DFT results

ωB97M-V/C-PCM//B3LYP-D4 run on aqueous cleavage of the Si-C bond of Si(OH)3-CH2NH2 (a cluster model of a low-k film, as made or after a plasma) by acid hydrolysis with H3O⁺, 3 further explicit waters, etchant at 1 mol/L, associative path (remark: this method missed its lab check; the change with temperature is unreliable) finished: log10 of the pseudo-first-order Eyring rate constant per bond in s⁻¹ at 80 °C and 1 mol/L etchant = -11.3, log10 of the pseudo-first-order Eyring rate constant per bond in s⁻¹ at 160 °C and 1 mol/L etchant = -7.0
rev-vdW-DF2//r²SCAN+rVV10 run on methylated amorphous SiO2 (a model of SiOCH), with 2.8 Si-CH3 and 1.4 OH per nm², inhibitor layer of aniline (bound by aniline → C6H6N* + H*, opening a bond of the surface), 1.45 nm² cell (remark: r2SCAN+rVV10 missed its lab check on layers' densities and losses; one patch of a glass that a learned potential made; sensitive to the site; the slab may have a lower form; this layer may not form) finished: saturated surface coverage, with filling stopped when sites run out or the energy gain per further molecule is more than 0.8 eV below that of the first = 4.1 molecules per nm²
r²SCAN-D4//ωB97X-D3(BJ) run on gaseous Mg(O2CH)2, name: bis(formato)magnesium (remark: not checked against measurements; the ion is at best metastable) finished: AEA = 0.21 eV, VDE of the anion = 1.10 eV
HSE06 on r²SCAN+rVV10 geometries run on vacancy-compensated Zn-doped zinc-blende Al0.67Sc0.33N (6.25% of cation sites substituted, 2.08% of N sites vacant), stress-free, one quasi-random Al29Sc16Zn3N47 cell (remark: not checked against measurements) finished: energy referenced to the wurtzite polymorph = 119.5 meV per formula unit